According to HSE12s, monoclinic Sc4SSe5 (C2/m) (remark: doubtful: the average over energy may be far from the value at the Fermi level itself, and can even change the other way) has a DOS within ~0.4 eV of EF of 0.024 states/eV per atom.

At the r2SCAN-L level, hexagonal Ta4AlB10 (P6/mmm) shows a DOS within ~0.4 eV of EF of 0.262 states/eV per atom.

At the GGA-PBEsol level, rhombohedral CoAg2Al2 (R3m) shows a DOS within ~0.4 eV of EF of 0.621 states/eV per atom, a spin polarization P close to the Fermi level of -31.44 % and a maximum local spin moment of 1.011 Bohr magnetons.

At the rVV10 level, monoclinic TiMo3S2Se6 (Cm) shows a DOS within ~0.4 eV of EF of 0.366 states/eV per atom.

According to r²SCAN, a neutral platinum antisite on the copper site (next to 3 Al, 6 Cu and 3 Pt) in rhombohedral PtCu3Al (R3m) (35-atom simulation cell) has a DOS within ~0.4 eV of EF of 0.376 states/eV per atom.

At the r²SCAN level, a neutral aluminum-site vacancy (next to 6 Al and 8 Co) in orthorhombic IrCo4Al5 (Cmmm) (40-atom simulation cell) shows a DOS within ~0.4 eV of EF of 0.296 states/eV per atom.

According to r²SCAN, vanadium replacing cobalt in L21 TaCo2Al (1/16 substitution) has a DOS within ~0.4 eV of EF of 0.221 states/eV per atom, a spin polarization P close to the Fermi level of 71.21 %, a net spin magnetization integrated over the cell of 18 Bohr magnetons and a maximum local spin moment of 1.788 Bohr magnetons.

According to BLYP, strontium replacing barium in hexagonal BaTiBi3 (P6_3/mmc) (1/6 substitution) has a DOS within ~0.4 eV of EF of 0.647 states/eV per atom.

At the r2SCAN+SOC level, cubic Nb6WRh (Pm-3) shows a DOS within ~0.4 eV of EF of 0.941 states/eV per atom.

According to r²SCAN, zinc replacing silver (site 2 of 5) in orthorhombic Ag5CuSn2 (Fmm2) (1/20 substitution) has a DOS within ~0.4 eV of EF of 0.250 states/eV per atom.

At the r²SCAN level, orthorhombic MnFeZnAl (Pmmm) shows a DOS within ~0.4 eV of EF of 0.522 states/eV per atom, a spin polarization P close to the Fermi level of -36.65 %, a G_VRH of 66.33 GPa, a VRH Young's modulus of 166.8 GPa, a maximum local spin moment of 3.334 Bohr magnetons and an enthalpy of mixing ΔH_mix from the P4/mmm end members Fe2ZnAl and Mn2ZnAl of -12.66 meV/atom.

According to GGA-PBEsol, Fe3Ni (I4/mmm) has a DOS within ~0.4 eV of EF of 1.363 states/eV per atom, a spin polarization P close to the Fermi level of -6.24 % and a maximum local spin moment of 2.452 Bohr magnetons.